Task: estimate the HSE06 on HSE06+D3(BJ) geometries result for a Hf atom (bonded to 6 O at 1.96 to 2.30 Å; 1.9 Å from the defect's centre; 2.2 Å into the amorphous HfO2 from the interface) at an O vacancy (charge +2; 1.1 Å into the amorphous HfO2 from the interface) in a stack of amorphous HfO2 on monolayer WS2 (remark: one small model of the interface; atoms move off their sites; the defect has rebonded away from its first site).
Answer: ground-state intrinsic atomic orbital (IAO) charge on the hafnium atom 1.61 e

Task: estimate the HSE06 hybrid DFT result for a Hf atom (bonded to 6 O at 1.89 to 2.72 Å; 5.2 Å from the defect's centre; 2.2 Å into the amorphous HfO2 from the SiO2/HfO2 interface nearest the channel's lower face) at interstitial H (charge -1; 3.7 Å into the amorphous HfO2 from the SiO2/HfO2 interface nearest the channel's lower face) in a stack of HfO2/SiO2 on Si(110) (remark: one small model of the interface; includes a wider rearrangement of the stack).
Answer: ground-state intrinsic atomic orbital (IAO) charge on the hafnium atom 1.58 e